Simulation summary

Formula, Space group, Case, Functional, Remark, Result
amorphous HfO2, -, "one Ar atom, at one cell's bottleneck, in a ring of 5 Hf and 5 O atoms, centred 1.59 Å from the nearest atom of the undisturbed glass, closest contact Ar to O 2.48 Å, at the transition state", r2SCAN+rVV10, a learned potential made the glass; bonds of the glass change; a lower path may be missing, net charge on the Ar atom by Bader partitioning -0.05 e; max. atomic displ. (host atoms) 1.77 Å; glass-network distortion energy ΔE_dist 3.42 eV
"free-standing α-Al2O3(11-20) thin film (corundum, R-3c, 6 cation layers)", -, "top and bottom surfaces each with 2 O swapped for as many NH per 36 Å², Miller indices of the 4.8 × 4.8 × 13.0 Å cell", r2SCAN+rVV10, not checked against measurements, "CN_eff (cation layer 1 from the surface, two-face average) 4.7; CN_eff (cation layer 2 from the surface, two-face average) 5.8; CN_eff (cation layer 3 from the surface, two-face average) 5.8"
reaction TiCp(NH)* → Ti(Cp)* + NH* on N/Ti-terminated TiN(100), -, -, rev-vdW-DF2, the saddle has no imaginary mode on a rigid slab, Ti-N bond length in the transition state (breaking bond) 4.16 Å; net Bader charge of the adsorbate at the transition state -0.22 e; ZPE correction to the forward barrier -0.02 eV
the reaction TaNF4* → TaNF3* + F* on N-terminated ε-TaN(10-11), -, -, rev-vdW-DF2, -, Ta-F bond length in the transition state (breaking bond) 3.02 Å; magnitude of the imaginary frequency at the transition state in the rigid-slab approximation 97 1/cm; net Bader charge of the adsorbate at the transition state -1.46 e; ZPE correction to the forward barrier -0.01 eV
five-coordinate site of α-AlF3(01-12), -, "ligand transfer F* + GeCl4 → Cl* + GeFCl3, which hands Cl to a top Al atom (originally bonded to 5 F), surface unit cell of 1.92 nm²", rev-vdW-DF2//r2SCAN+rVV10, not checked against measurements; the ligand ends on another atom, energy of reaction between the separated reactants and the separated products 0.46 eV; desorption energy (E_des) of the gas-phase product 0.57 eV
the gas-phase dissociative ionization e⁻ + GaFBr → GaF⁺ + Br + 2 e⁻, -, -, PBE0-D3(BJ)//ωB97X-D3(BJ), not checked against measurements, thermodynamic threshold (T = 0 K) 11.94 eV
anatase TiO2, I41/amd, "aluminum–hydrogen defect pair (Al_Ti–H_i), charge 0, C1 symmetry, local vibrational mode: the highest of 2, mainly a stretch of O-H", r²SCAN, -, KE(defect H)/KE(mode) 0.94; normalized kinetic energy distribution (KED) weight in the mode for a neighboring O atom 0.98 Å away from the defect's H 0.06; polar angle θ of the displacement relative to c (defect H) 82 °
bare Ru(0001), -, "reaction Ru(dmbd)(CO)3 → C9H9O3Ru* + H* (by C-H scission; Ru(dmbd)(CO)3 = tricarbonyl(2,3-dimethylbutadiene)ruthenium) at a full inhibitor layer of acetylacetone (enol) (bound by Hacac → C5H7O2* + ½ H2; 2.5 per nm²), less one molecule per cell,, 1.57 nm² cell, gas at 10 Pa", transition-state theory on rev-vdW-DF2//r2SCAN+rVV10, "not checked against measurements; the inhibitors move aside, over an unknown barrier; with estimated vibrations", log10 of the rate constant from the adsorbed state in s⁻¹ at 250 °C 9.8
"HfO2 (monoclinic, (010) orientation) between TiN(001) electrode layers", -, Hf atom (bonded to 5 O at 1.95 to 2.41 Å and 1 N at 2.19 Å; 3.2 Å from the defect's centre; 2.3 Å into the monoclinic HfO2(010) from the electrode's outer plane) at an O vacancy (4.2 Å into the monoclinic HfO2(010) from the electrode's outer plane) in a stack, r2SCAN ΔSCF, "atoms' shifts narrowly missed their lab check; one small model of the interface; the stack has a lower, rebuilt form; atoms move off their sites; without the defect, a final state screened by an electron from the metal, up to 1 eV under the poorly screened one; a final state screened by an electron from the metal, up to 1 eV under the poorly screened one; the frozen core made Hf's shifts 21% too large in test molecules", Hf 4f core-level shift relative to the same atom in the defect-free structure -0.15 eV
α-cristobalite SiO2(101) slab with single (Q3) silanols at a coverage of 4.9 nm⁻², -, "N atom (in a molecule with no bond to the surface; bonded to 2 H and C; accepting an H bond from O, donating an H bond to O) of intact adsorbed aniline, adsorbate coverage of 0.61 per nm²", HSE06 ΔSCF on r2SCAN+rVV10 geometries, "its lab check passed, but had no case like this", N 1s XPS binding energy referred to the vacuum level of the surface before adsorption and calibrated to a single measured peak 405.30 eV
clean (110) facet of Mo, -, "reaction MoO2Cl2 → MoO2Cl* + Cl* at a full inhibitor layer of hexamethyldisilazane (bound by SiMe3(NHSiMe3) → SiC3H10N* + SiC3H9*; 1.3 per nm²), 10 Pa gas pressure, 1.54 nm² cell", transition-state theory on r2SCAN+rVV10, "not checked against measurements; an unconfirmed saddle; the adsorbed precursor is ionized, so this holds only at about one per cell; the inhibitors move aside, over an unknown barrier; with estimated vibrations", "log10(net TOF / s⁻¹) at 250 °C, without competing reactions 4.2; log10(net TOF / s⁻¹) at 400 °C, without competing reactions 4.2; log10(net TOF / s⁻¹) at 550 °C, without competing reactions 4.1"
the 180° domain wall on (10-10) in wurtzite Al0.833Mg0.083Ti0.083N, -, "the zigzag inversion boundary IDB*, one random arrangement of 216 sites", r2SCAN on r2SCAN+rVV10 geometries, not checked against measurements; the path didn't fully converge, "mean DW migration barrier, planar wall, per step 384 mJ/m²"
adsorbed TiCl3 on the Al-terminated γ-TiAl(110) surface, -, -, r2SCAN+rVV10//rev-vdW-DF2, the same calculation in rev-vdW-DF2 missed its lab check on binding energies; the energy of spin polarization is rev-vdW-DF2's; the slab's lower magnetic state isn't used, "harmonic-oscillator adsorption free energy at 10 Pa, 200 °C -1.34 eV; harmonic-oscillator adsorption free energy at 10 Pa, 300 °C -1.07 eV; harmonic-oscillator adsorption free energy at 10 Pa, 400 °C -0.80 eV"
clean (110) facet of Cu, -, "reaction Hf(NMe2)4 → Hf(NMe2)3* + NMe2* (Hf(NMe2)4 = tetrakis(dimethylamido)hafnium) at a full inhibitor layer of butanethiol (bound by BuSH → C4H9S* + ½ H2; 5.6 per nm²), 1.08 nm² surface unit cell", optB88-vdW//r2SCAN+rVV10, "not checked against measurements; a surface atom is drawn up, over an unknown barrier; from a constrained structure, not a true saddle; the inhibitors move aside, over an unknown barrier", TS energy relative to separated reactants 3.37 eV; Ea from the adsorbed state 4.15 eV
Al3Nb, I4/mmm, "oxygen interstitial defect (O_i), D0_22 structure", PBEsol + defect scattering theory, "not checked against measurements; only the initial slope, as a whole at.% may add far less", orientationally averaged specific residual resistivity (dilute limit) 21.1 μΩ cm per at.%
polar Pca2_1 Hf0.5Zr0.5O2(111) slab between the (0001) faces of two ruthenium electrodes shorted together, -, "6 cation planes thick, ordered alloy, hcp Ru strained to fit the film, abrupt single-domain model, polarization counted from cubic fluorite, with 1/2 O removed and 1/2 F added for each outermost cation at its top interface", r2SCAN+rVV10, "not checked against measurements; such voltages were far off in lab checks, mostly with the wrong sign", Vbi at D = 0 (top electron barrier minus bottom) -0.15 V
gas-phase reaction SnCl3(StBu) → SnCl3(SH) + Me2C=CH2, -, -, r2SCAN-D4//PBE0-D3(BJ), not checked against measurements, single-step barrier height in enthalpy at 298 K 152.9 kJ mol⁻¹
"Y- and Nb-codoped o-ZrO2 (Pca2₁), Y at 12.5% and Nb at 12.5% of the cation sublattice", -, "stress-free, one Zr24Y4Nb4O64 SQS, homogeneous ferroelectric reversal along the tetragonal-mediated path", r2SCAN+rVV10, -, mean anion travel with respect to the cation sublattice 0.564 Å; path-averaged effective charge of an anion -1.99 e
Si2ON2, Cmc21, interstitial B, HSE06, a lower state may be missing; the carriers may be the host's own; a charge may not be stable; the host's gap may be too narrow; this method missed its lab check, transition level ε(-2/-3) measured from the VBM 5.92 eV; transition level ε(-2/-3) measured down from the CBM 0.67 eV
the gas-phase ion-pair formation e⁻ + BMe2(NMe2) → BMe(NMe2)⁺ + CH3⁻ + e⁻, -, -, PBE0-D3(BJ)//ωB97X-D3(BJ), not checked against measurements, thermodynamic threshold (T = 0 K) 10.02 eV
gas-phase reaction Bi(OMe)3 → Bi(OMe)2 + OMe, -, -, r2SCAN-D4//PBE0-D3(BJ), not checked against measurements, bond dissociation enthalpy (BDE) at 298 K 255.3 kJ mol⁻¹
surface reaction IrCl_ad → Ir_ad + Cl_ad on O/Ir(111) (O precoverage 9.7 atoms nm⁻²), -, 1.03 nm² surface supercell, r2SCAN+rVV10//rev-vdW-DF2, "this method puts whole depositions too far uphill; the layer rearranges into a higher form than its reference, and a lower one may exist; the search may have missed a lower arrangement of the layer", reaction energy at infinite separation of the adsorbed species 0.62 eV
MgO, -, "magnesium monovacancy (V_Mg), charge +1, spin 3/2, about C2v symmetry, nucleus: O with 5 Mg at 2.01 to 2.05 Å, 3.07 Å from the atom with the most spin", DD-PBE0 on HSE06 geometries, "HSE06, which gave the structure, may spread the hole too far; the sign means little, as η is near 1", ¹⁷O CQ -0.83 MHz
gas-phase reaction GaMe2Br → GaMeBr + Me, -, -, PBE0-D3(BJ), not checked against measurements, bond dissociation enthalpy (BDE) at 298 K 301.0 kJ mol⁻¹; entropy of reaction at 298 K and 1 bar 157 J/(mol K)
the reaction TiI4* → TiI3* + I* on Al-terminated Al3Ti(110), -, -, rev-vdW-DF2, this method missed its lab check, forward activation barrier from the adsorbed reactant 0.09 eV; transition-state energy relative to the gas-phase reactant -2.35 eV
polar orthorhombic ZrO2 (space group 29) with cation-site Ga at 6.25% and compensating O vacancies on 1.56% of the O sublattice, -, "ε_biax = -3%, (001) film, one Zr30Ga2O63 SQS, monodomain, axes: 1 long, 3 along P (P = 0 in fluorite)", r²SCAN, not checked against measurements, C44 74 GPa; C55 75 GPa; C66 124 GPa
tetragonal (P42/nmc) Hf0.5Zr0.5O2 with Ti on 3.12% of the cation sites, -, "stress-free, one quasi-random Zr16Hf15TiO64 cell", r2SCAN+rVV10, not checked against measurements, mean electronic dielectric constant 4.98
pristine Mo(110) compared with an amorphous Si3N4 surface carrying 4.3 NH2 and 4.3 NH groups per nm², -, "initial uptake of bis(ethylbenzene)molybdenum after the inhibitor ethanol (100 Pa; a layer with a one-molecule gap in each cell wherever it stays), at 10 Pa precursor", transition-state theory on rev-vdW-DF2//r2SCAN+rVV10 (no better than guessing on published processes), "this method missed its lab check on sticking probabilities; first steps on ideal surfaces, not a film's selectivity; one patch of a glass that a learned potential made; the slab has a lower form; this approach missed its lab check on selectivity; uptake on Mo(110) is rough; uptake on Si3N4 is rough", base-10 logarithm of the uptake rate on Mo(110) relative to Si3N4 at 150 °C 10.1; base-10 logarithm of the uptake rate on Mo(110) relative to Si3N4 at 250 °C 8.4; base-10 logarithm of the uptake rate on Mo(110) relative to Si3N4 at 350 °C 7.2
YCuAs2, P4/nmm, at the r2SCAN equilibrium geometry, LAK, -, "ρλ along the a axis at constant λ 14.1 ×10⁻¹⁶ Ω m²; resistivity–mean free path product for transport along c, constant-λ approximation 333 ×10⁻¹⁶ Ω m²; ρ0λ from the directionally averaged conductivity in the constant-mean-free-path approximation 20.7 ×10⁻¹⁶ Ω m²"
wz-ZnO, -, (0001) thin film under -3% biaxial strain, r2SCAN+rVV10, not checked against measurements, cell length a 3.129 Å; c lattice parameter 5.355 Å
Sc(CH3NC(CH3)NCH2)* → Sc* + CH3NC(CH3)NCH2* over the Al/Sc-terminated Al3Sc (111) surface, -, -, rev-vdW-DF2, this method missed its lab check; no saddle was found on the path, proposed-path barrier height above the adsorbed initial state 1.09 eV
porous organosilicate glass (SiCOH) with two methyl groups to three Si (modelled as Si27C18O45H54), -, "one Kr atom, at one cell's bottleneck, centred 2.49 Å from the nearest atom of the undisturbed glass, closest contact Kr to H 2.95 Å", transition-state theory on r2SCAN+rVV10, not checked against measurements; the glass is a bond-switching model; uncertain by an order of magnitude or more; a real film may be far more permeable, log10 P at 25 °C for that cell (dilute-gas permeability P in mol/(m·s·Pa)) -11.9; log10 P at 200 °C for that cell (dilute-gas permeability P in mol/(m·s·Pa)) -12.5; log10 P at 400 °C for that cell (dilute-gas permeability P in mol/(m·s·Pa)) -12.8